Computed values

At the DFT-r2SCAN level, YScO$_4$ (space group No. 8) (+1% biaxial strain in the (010) plane) shows an E$_{strain}$ of 1.667 meV/atom and a ⟨σ$_∥$⟩ (tension positive) of 2.299 GPa.